the reaction Mo(acac)* + O* → Mo(CH3C(O)CHC(CH2)O)* + OH* on Mo(111), acac: acetylacetonate by rev-vdW-DF2 (remark: this method puts whole depositions too far uphill) -> reaction energy (each species adsorbed separately) 0.04 eV
bare Ru(0001) surface, reaction HfCl4 → HfCl3* + Cl* at a full inhibitor layer of diethyl disulfide (bound by Et2S2 → 2 C2H5S*; 2.5 per nm²), 1.57 nm² cell by r²SCAN+rVV10 (remark: not checked against measurements; the inhibitors move aside, over an unknown barrier) -> reaction energy (from the separated reactants to the adsorbed products) -1.07 eV
Si(111), with one Br on each top Si atom, etch step (*Si)2SiBr2 + HBr(g) → (*Si)SiBr3 + *SiH (HBr breaking the Si-Si back bond; once the site has reacted with 1 HBr), 1.15 nm² cell by HSE06-D3(BJ)//r²SCAN+rVV10 (remark: not checked against measurements; includes the strain of a crowded layer; other bonds change too) -> reaction energy (from the separated reactants to the product) -1.37 eV
dissociation of adsorbed RhO(CH2CHCHCH2) into adsorbed Rh(CH2CHCHCH2) and O on Rh(111) by r²SCAN+rVV10//rev-vdW-DF2 (remark: this method puts whole depositions too far uphill; the slab's lower magnetic state isn't used) -> reaction energy (each species adsorbed separately) -0.17 eV